DFT results

Sn4SSe6Te (P3m1) by DFT (LDA) -> density of states N(E) averaged over approximately E_F ± 0.4 eV 0.167 states/eV per atom
C2P2O6Te2 (C2/c), pressure: 6 GPa by r2SCAN+D4+SOC -> density of states N(E) averaged over approximately E_F ± 0.4 eV 0.136 states/eV per atom
Sr3Ag2Zn2P4 (P-3m1) by DFT-r2SCAN -> density of states N(E) averaged over approximately E_F ± 0.4 eV 0.064 states/eV per atom
NpAlGa (P3m1) by PBEsol+SOC -> density of states N(E) averaged over approximately E_F ± 0.4 eV 1.359 states/eV per atom, largest on-site spin moment 3.143 μ_B, max. abs. orbital moment on a single atom 2.470 μ_B, energy per atom referenced to the P6/mmm-ordered phase with 20% unlike pairs -3.788 meV/atom